Calculated properties

Compound	Space group	System	Functional	Remark	Result
MgZr2In5	Pbam	-	HSE12s	-	density of states within about 0.4 eV of the Fermi level 0.349 states/eV per atom
SrMg4Pd2	P42/mnm	Au substituting for Pd, 1 in 8	DFT-LDA	-	density of states within about 0.4 eV of the Fermi level 0.424 states/eV per atom
Mg₆Sb₂N	Fm3̄m, #225	-	HSE06 hybrid DFT	-	density of states within about 0.4 eV of the Fermi level 0.374 states/eV per atom
Hf₂YN₃	Immm, #71	-	r2SCAN+rVV10+SOC	-	density of states within about 0.4 eV of the Fermi level 0.241 states/eV per atom
Rh₂ThB₂C	I4/mmm, #139	-	r2SCAN meta-GGA	-	density of states within about 0.4 eV of the Fermi level 0.201 states/eV per atom
Rh₉La₃B₂Ge	P3̄m1, #164	C-on-B substitution, 16.7% C	HSE06 hybrid DFT	-	density of states within about 0.4 eV of the Fermi level 0.415 states/eV per atom
ZrTiPd	P4/mmm	neutral Zr vacancy, 54-atom cell	MS-PBEl	-	density of states within about 0.4 eV of the Fermi level 0.828 states/eV per atom
GaMnGe	P4/nmm, #129	Al-on-Ga substitution, 1 in 8	HISS	-	density of states within about 0.4 eV of the Fermi level 0.254 states/eV per atom; spin polarisation near the Fermi level 3.08 %; net spin moment of the cell 32.71 μB; largest spin moment on one atom 4.316 μB
NbHg₂F₆	P3̄1m, #162	-	HSE12s	-	density of states within about 0.4 eV of the Fermi level 0.079 states/eV per atom
MoTiN	P4/nmm, #129	Sb-on-Mo substitution, 1 in 8	r2SCAN meta-GGA	-	density of states within about 0.4 eV of the Fermi level 0.526 states/eV per atom
Y2Co2Sn	P2/m	-	HSE06 hybrid DFT	-	density of states within about 0.4 eV of the Fermi level 0.397 states/eV per atom; spin polarisation near the Fermi level -5.19 %; largest spin moment on one atom 1.717 μB
Ni₅AuSe₈	F4̄3m, #216	neutral Ni vacancy (4-fold site), 28-atom cell	TM	-	density of states within about 0.4 eV of the Fermi level 0.609 states/eV per atom
NiAg8	I4/mmm	neutral H interstitial, 27-atom cell	DFT (PBEsol)	-	density of states within about 0.4 eV of the Fermi level 0.334 states/eV per atom
Pt9AgCu2	P4/mmm	-	r2SCAN meta-GGA	-	density of states within about 0.4 eV of the Fermi level 0.794 states/eV per atom
YCo2Ge2	Cmme	Zn substituting for Co (5-fold site), 1 in 12	SG4	-	density of states within about 0.4 eV of the Fermi level 0.688 states/eV per atom
Y2RuNiGa4	Amm2	-	r2SCAN meta-GGA	-	density of states within about 0.4 eV of the Fermi level 0.581 states/eV per atom
Ga₂SbBi	I4̄2d, #122	-	AM05	-	density of states within about 0.4 eV of the Fermi level 0.071 states/eV per atom
ZrMo3S8	Imm2	Cl substituting for S (site 2 of 4), 1 in 16	rVV10	-	density of states within about 0.4 eV of the Fermi level 0.281 states/eV per atom
Ga₃Pt₄Sr₂As	C222, #21	neutral Pt self-interstitial, 30-atom cell	DFT (PBEsol)	-	density of states within about 0.4 eV of the Fermi level 0.401 states/eV per atom
Zn₃RuCa₂	R3̄m, #166	neutral H interstitial, 24-atom cell	DFT-LDA	-	density of states within about 0.4 eV of the Fermi level 0.497 states/eV per atom
Al₃CuFe₂	P4/mmm, #123	-	BEEF-vdW	-	density of states within about 0.4 eV of the Fermi level 0.871 states/eV per atom; largest spin moment on one atom 0.000 μB
eta-Cr₃Nb₃C	-	Ti-on-Nb substitution, 1 in 12	r2SCAN meta-GGA	doubtful: the average over energy may be far from the value at the Fermi level itself, and can even change the other way	density of states within about 0.4 eV of the Fermi level 0.678 states/eV per atom
ScSrSb	I4/mmm, #139	Hf-on-Sc substitution, 1 in 10	DFT (PBEsol)	-	density of states within about 0.4 eV of the Fermi level 1.103 states/eV per atom
Zn₂Ru₂CaB	P4/mmm, #123	neutral Ru vacancy, 24-atom cell	HISS	-	density of states within about 0.4 eV of the Fermi level 0.356 states/eV per atom
NbTa₂Ti₃Ge₄	Amm2, #38	-	OFR2	-	density of states within about 0.4 eV of the Fermi level 0.401 states/eV per atom
Co₂Sc₃Si₃	Cmcm, #63	-	DFT (PBEsol)	-	density of states within about 0.4 eV of the Fermi level 0.686 states/eV per atom
Hf2Ge	I4/mcm	V substituting for Ge, 1 in 8	rev-vdW-DF2	-	density of states within about 0.4 eV of the Fermi level 0.726 states/eV per atom
palladium silicide (Pd₂Si)	P31m, #157	Sn-on-Si substitution (site 2 of 2), 1 in 9	DFT (PBEsol)	-	density of states within about 0.4 eV of the Fermi level 0.215 states/eV per atom
NbTa₂Sb	P4₂/mmc, #131	neutral Ta-on-Nb antisite defect, 32-atom cell	DFT (PBEsol)	-	density of states within about 0.4 eV of the Fermi level 0.564 states/eV per atom
TaNb2W2Mo	Amm2	neutral Mo vacancy, 24-atom cell	r2SCAN+SOC	-	density of states within about 0.4 eV of the Fermi level 0.792 states/eV per atom
L12 Cu₃Au	Pm3̄m, #221	Ti-on-Au substitution, 1 in 8	r2SCAN meta-GGA	-	density of states within about 0.4 eV of the Fermi level 0.358 states/eV per atom
Al5N4As	Cm	-	DFT-LDA	-	density of states within about 0.4 eV of the Fermi level 0.092 states/eV per atom